Calculated properties

GaP, P vacancy (V_{P}), charge +3, atom: P with 4 Ga at 2.29 to 2.41 Å, 3.9 Å from the defect by PBEsol ΔSCF on r²SCAN geometries (remark: such values missed their lab check, which had only other elements; one k-point can split like atoms by about 0.3 eV) → P 2p core-level binding energy shift from the defect-free crystal 0.90 eV
ZrSiO4 (I41/amd), P on Si's site next to a vacancy of Zr, charge -1, atom: P with 4 O at 1.50 to 1.57 Å, part of the defect by HSE06 ΔSCF on r²SCAN geometries (remark: such values missed their lab check, which had only other elements) → P 2p core-level binding energy shift relative to substitutional P on the Si site in charge state +1 -1.14 eV
InP, Se–vacancy complex (Se_{P}–V_{In}), charge -2, atom: P with 3 In at 2.52 to 2.53 Å, 2.2 Å from the defect by PBEsol ΔSCF on r²SCAN geometries (remark: such values missed their lab check, which had only other elements; one k-point can split like atoms by about 0.3 eV) → P 2p core-level binding energy shift from the defect-free crystal -0.93 eV